PBE run on w-AlN finished: computed electronic band gap = 4.20 eV [measured: band gap = 6.2 eV (wurtzite, 300 K, direct)]
HSE06@PBE run on In₂Si₂O₇ (C2/m), -1% biaxial strain in the (001) plane finished: computed electronic band gap = 4.77 eV